First-principles data

| Crystal | Symmetry | Functional | Optical constant k of the film at 532 nm | Optical constant n of the film at a wavelength of 532 nm |
|---|---|---|---|---|
| triclinic Cs2In2Te6O16 | P-1, No. 2 | r2SCAN with the gap of HSE06, with independent particles | 0.00 | 1.96 |
| rhombohedral CaTiB2O6 | R-3, No. 148 | r2SCAN with the gap of HSE06, with independent particles | 0.00 | 1.93 |
| monoclinic ZnBa2Si2O7 | C2/c, No. 15 | r2SCAN with the gap of HSE06, with independent particles | 0.00 | 1.72 |
| cubic GaIn3O6 | Ia-3, No. 206 | r2SCAN with the gap of HSE06, with independent particles | 0.00 | 2.05 |